DFT results

HfS3 (P2_1/m, #11), Hf 4f7/2 core level by HSE06 hybrid DFT -> binding energy with respect to the top of the valence band 14.69 eV
Al2Cs2O7Sb2 (P-3m1, #164) by r2SCAN meta-GGA -> volume per atom 19.6 A^3/atom